| crystal | system | theory | remark | electronic energy change from the separate reactants to the fourth intermediate (adduct) [kJ mol⁻¹] |
|---|---|---|---|---|
| the aqueous cleavage of the Si-N bond of Si(NHSiH3)(NH2)2-NH2 (a cluster model of silicon nitride) by acid hydrolysis with H3O⁺ | 3 further explicit waters, etchant at 1 mol/L, associative path | ωB97M-V/SMD//B3LYP-D4 | this method missed its lab check | -162.6 |